| Crystal | Space group | observed | Functional | Shear modulus [GPa] | Young's modulus [GPa] | Poisson ratio | Density [g/cm³] | Hydrostatic bulk modulus [GPa] | Universal anisotropy index |
|---|---|---|---|---|---|---|---|---|---|
| MnAgZn4 | P4/mmm | - | r2SCAN | 38.1 | 101 | 0.33 | 8.03 | 99.9 | 2.5 |
| tetragonal Ba2OF2 | P4_2/mcm | - | r2SCAN | 12.7 | 33.7 | 0.33 | 4.38 | 32.1 | 1.4 |
| Ca4Pt3Ag | R-3m | - | r2SCAN | 29.7 | 77.8 | 0.31 | 8.17 | 68.3 | 0.06 |
| AgMnO4 | P21/c | density 4.507 g/cm³ (monoclinic (H0_9)) | r2SCAN | 12.4 | 33.3 | 0.34 | 4.66 | 33.0 | 1.5 |
| orthorhombic Fe3B2 | Immm | - | r2SCAN | 121 | 306 | 0.27 | 7.01 | 219 | 1.5 |
| Tm6Cu16Al7 | Fm-3m | - | r2SCAN | 63.6 | 159 | 0.25 | 8.24 | 108 | 0.00 |
| tetragonal Ta3W2Ru | P4/mmm | - | r2SCAN | 101 | 268 | 0.33 | 17 | 265 | 0.16 |
| monoclinic LaAuZn11 | C2/m | - | r2SCAN | 50.5 | 128 | 0.27 | 8.37 | 92.6 | 0.25 |
| monoclinic Pr3GeO5(PO4) | P2_1/c | - | r2SCAN | 54.6 | 140 | 0.29 | 5.70 | 105 | 0.65 |
| tetragonal ZrRu2RhB | P4/mmm | - | r2SCAN | 148 | 371 | 0.25 | 9.80 | 249 | 0.25 |
| monoclinic Mn2TiTe6 | C2/m | - | r2SCAN+rVV10 | 12.9 | 33.6 | 0.31 | 6.20 | 27.4 | 1.8 |
| rhombohedral Zr5S8 | R-3m | - | r2SCAN | 48.1 | 119 | 0.24 | 4.30 | 74.5 | 0.57 |
| Pd3ZnSb8 | R-3 | - | r2SCAN | 30.8 | 82.3 | 0.33 | 7.96 | 82.8 | 0.65 |
| orthorhombic Ca3O2(AsO4) | Cmc2_1 | - | r2SCAN | 35.9 | 92.8 | 0.29 | 3.42 | 73.5 | 0.63 |
| ScZn2Al2 | I4/mmm | - | r2SCAN | 56.2 | 140 | 0.25 | 4.48 | 91.6 | 0.11 |
| Mg4Pd3As | R-3m | - | r2SCAN | 19.5 | 54.4 | 0.39 | 6.16 | 83.4 | 10 |
| tetragonal Zr2Ni2Zn | P4/mbm | - | r2SCAN | 48.9 | 131 | 0.34 | 7.57 | 140 | 0.28 |
| monoclinic Ba8Ge2P | C2/m | - | r2SCAN | 10.6 | 26.1 | 0.23 | 4.57 | 15.6 | 0.49 |
| monoclinic Zr6Sb2N | C2/m | - | r2SCAN | 59.7 | 155 | 0.30 | 7.29 | 128 | 0.28 |
| rhombohedral ErAl3 | R-3m | ErAl3 (Pm-3m): density 5.498 g/cm³ (X-ray density) | r2SCAN | 67.9 | 160 | 0.18 | 5.51 | 83.6 | 0.11 |
| tetragonal MgIr4Sn6 | I-42m | - | r2SCAN | 63.5 | 165 | 0.30 | 10.8 | 134 | 0.29 |
| hexagonal Ba2LaAg6 | P6/mmm | - | r2SCAN | 14.0 | 37.8 | 0.35 | 7.04 | 38.2 | 0.47 |
| monoclinic Ba4GeBr3 | P2/c | - | r2SCAN+rVV10 | 13.5 | 34.6 | 0.28 | 4.77 | 26.3 | 3.1 |
| tetragonal YTi2Ir3 | P4/mmm | - | r2SCAN | 84.2 | 220 | 0.31 | 12.8 | 189 | 0.16 |